DFT results

| Formula | Symmetry | System | Functional | Remark | Result |
|---|---|---|---|---|---|
| Bi4Sb4Se3STe8 | - | sheet | PBEsol | doubtful | ionization energy 4.98 eV |
| tetragonal ordered Al0.25In0.25Ga0.5P | No. 121 | - | TASK | - | calculated energy gap 2.46 eV |
| (11-20) rhombohedral ordered Hg0.5Zn0.5Te surface | No. 160 | thickness t = 8.9 Å | PBEsol | - | average nearest-neighbour interatomic distance 2.640 angstrom; extent of the slab's atomic coordinates along the surface normal 7.498 angstrom; min. internuclear distance 2.582 angstrom |
| Sb3GaSe3STe2 | - | sheet | PBEsol | doubtful | ionization energy 4.91 eV |